r²SCAN run on BiRhSe [P2_13] finished: electrons per atom (filled shells, Se 4p) = 4.4, band centre from the valence band top (filled shells, Se 4p) = -3.67 eV
r2SCAN+rVV10 run on KLiTiI6 [P312] finished: electrons per atom (filled shells, K 3p) = 6.0, band centre from the valence band top (filled shells, K 3p) = -12.87 eV, electrons per atom (filled shells, Ti 3d) = 2.6, band centre from the valence band top (filled shells, Ti 3d) = -2.15 eV, electrons per atom (filled shells, I 5p) = 5.4, band centre from the valence band top (filled shells, I 5p) = -1.42 eV
r²SCAN run on Ba2MgAg6In [C2/m] finished: electrons per atom (filled shells, Ba 5p) = 6.0, band centre from the Fermi level (filled shells, Ba 5p) = -14.25 eV, electrons per atom (filled shells, Ag 4d) = 9.9, band centre from the Fermi level (filled shells, Ag 4d) = -4.92 eV, electrons per atom (filled shells, In 5s) = 1.6, band centre from the Fermi level (filled shells, In 5s) = -5.46 eV
r²SCAN run on ScTi2PtN [I4/mcm] finished: electrons per atom (filled shells, Sc 3d) = 1.8, band centre from the Fermi level (filled shells, Sc 3d) = -2.79 eV, electrons per atom (filled shells, Ti 3d) = 2.7, band centre from the Fermi level (filled shells, Ti 3d) = -2.29 eV, electrons per atom (filled shells, Pt 5d) = 8.9, band centre from the Fermi level (filled shells, Pt 5d) = -3.98 eV